compound  system  functional  remark  result
clean Rh(111) surface  reaction MoO2Cl2 → MoO2Cl* + Cl* at a full inhibitor layer of aniline (bound by aniline → C6H6N* + ½ H2; 3.0 per nm²), less one molecule per cell,, in-plane cell area 0.99 nm²  r²SCAN+rVV10  r2SCAN+rVV10's magnetism here may be an artefact  reacting Mo-Cl distance at the transition state 2.99 Å; reacting Cl-Rh distance at the transition state 2.34 Å
low-cristobalite SiO₂(101) carrying 4.9 surface-bound OCH₃ species per nm²  reaction OMe* + MoCl5 → Cl* + MoCl4(OMe), in-plane cell area 1.63 nm²  r²SCAN+rVV10  not checked against measurements  reaction energy (from the separated reactants to the adsorbed products) -0.69 eV; reaction energy (from the separated reactants to the separated products) -0.02 eV; desorption energy of the gaseous product 0.68 eV